Simulation summary

Formula; Case; Functional; d_min(Co–Co) [Å]; Maximum Co–Co bond length [Å]; Shortest Co(surface)–C(adsorbate) bond length [Å]; Maximum Co–C bond distance to the adsorbate [Å]
bare (0001)-oriented cobalt surface; "surface Co atom (bonded to 9 Co, and to 2 C of the adsorbate; 0.2 Å above the adsorbate-free surface's top heavy atom; one of 2 alike) beside intact adsorbed benzotriazole, adsorption density 1.19 nm⁻²"; r2SCAN+rVV10; 2.42; 2.59; 2.12; 2.25